First-principles data

r2SCAN+rVV10 gives La2FeAlO6 [I4/m] ((001)-plane biaxial strain: +3%, cell clamped out of plane) (remark: not the ground state) a largest on-site spin moment of 4.036 μB, a total energy per atom referenced to zero strain of 25.67 meV/atom and a ⟨σ_∥⟩ (tension positive) of 11.04 GPa. optB88-vdW predicts that ordered Cd0.5Hg0.5S [I-42d] has a frequency of the lowest Γ-point optical mode (negative values denote imaginary frequencies) of 19.64 cm⁻¹. HISS+SOC predicts that LaGaSe2 [P21] (at 1 GPa) has a volume per atom of 24.6 Å^3/atom. DFT-r2SCAN predicts that YAuSO [Cm] has a static dielectric constant of 10.4.